Calculated properties

1. an intermediate of the gas-phase ligand exchange Pt(CH3)3Cp + Zn(C2H5)2 → Pt(C2H5)(CH3)2Cp + Zn(C2H5)(CH3), singlet, with both the old and the new bonds: ωB97X-D3(BJ) Pt-C bond length (bond that breaks during the reaction) 2.27 Å, Mayer bond order of the reaction's scissile Pt–C bond 0.55, Zn-C bond length (bond that breaks during the reaction) 2.34 Å, Mayer bond order of the reaction's scissile Zn–C bond 0.39, r(Pt–C) for the bond made in the reaction 2.16 Å, bond order (Mayer) of the Pt–C bond formed on going from reactants to products 0.45
2. ferroelectric Pca21-phase Hf0.5Zr0.5O2 with uncompensated V_O (1.56% of O sites), ε = +2% (biaxial), (001) film, Hf16Zr16O63 SQS supercell, uniform P reversal, spacer and polar layers trading places: r2SCAN+rVV10 VTS per cation 34.64 Å³, calculated band-gap energy (at the transition state) 1.61 eV
3. surface reaction AlCl3(ads) → AlCl2(ads) + Cl(ads) on Al/Sc-terminated Al3Sc(111) initially covered with 7.7 Br adatoms per nm², in-plane cell area 1.16 nm²: optB88-vdW//rev-vdW-DF2 (remark: the same calculation in rev-vdW-DF2 missed its lab check on clean surfaces' barriers; the saddle has no imaginary mode on a rigid slab) forward barrier Ea,fwd, referenced to the adsorbed reactant 1.31 eV, apparent activation energy relative to the gas-phase reactant 0.57 eV
4. extra Zn atom in borophosphosilicate glass with 3 B and 2 P per 14 Si, defect charge +2, EF at mid-gap, mean over cells (lowest-energy site in each): HSE06 on r2SCAN geometries (remark: not checked against measurements; the glass is a bond-switching model) solution energy with a gas-phase Zn atom as reference 0.03 eV
5. SiO2(101) (α-cristobalite, 4.9 single silanols/nm²), band of the S-H stretch of weakly hydrogen-bonded SH bonded to Mo (one mode per cell) at the reacting site after the step O-MoOCl3* + H2S → O-MoOCl2(SH)* + HCl (earlier: MoOCl4 binds at O-H and loses Cl as HCl), in-plane cell area of 1.6 nm²: r2SCAN+rVV10 (remark: such values missed their lab check in r2SCAN+rVV10; the product may have lower forms; rough for a hydrogen-bonded group) anharmonic frequency (Morse estimate) 2518 cm^-1
6. amorphous Ga2O3, Ga atom (neighbours O at 1.89, 1.90 and 1.93 Å; nearest metal Ga at 2.99 Å; 2.29 Å from the defect) with the most spin in its sphere at an O vacancy holding one H (charge 0; as H on metal; the missing O was bonded to 4 Ga; nearest metals Ga at 1.7 Å, Ga at 2.2 Å, Ga at 2.2 Å, Ga at 2.3 Å and Ga at 3.4 Å): LAK on r2SCAN geometries (remark: not checked against measurements; a learned potential made the glass; the isotropic part lacks core polarization; this form is never the stable one in HSE06) ⁶⁹Ga isotropic hyperfine coupling constant 5198 MHz, gallium-69 principal hyperfine value of least magnitude 5120 MHz, intermediate-magnitude principal value of the ⁶⁹Ga hyperfine tensor 5123 MHz, principal ⁶⁹Ga hyperfine coupling constant of largest magnitude 5350 MHz
7. diffusion of the pair of substitutional Cl and a vacancy on Si sites along the (011) twin boundary in MnP-type NiSi: PBEsol (remark: not checked against measurements) defect formation energy at the boundary minus that of the same defect in bulk NiSi -0.40 eV
8. F-covered Nb(110) at a coverage of 19.6 F atoms/nm², starting from the clean surface, surface area of 0.92 nm² per cell: r2SCAN+rVV10 (remark: a rebuilt layer, which a real surface needn't reach) number of severed backbonds in the slab cell 6